r2SCAN+D3(BJ)-ATM run on Nb2O2I3Br [P1, no. 1] finished: enthalpy of mixing ΔH_mix from the C2 end members NbOBr2 and NbOI2 = -0.865 meV per atom
PBEsol run on NbOIBr [P1, no. 1] (remark: doubtful: it includes the strain energy of another functional's geometry) finished: enthalpy of mixing ΔH_mix from the C2 end members NbOBr2 and NbOI2 = 2.424 meV per atom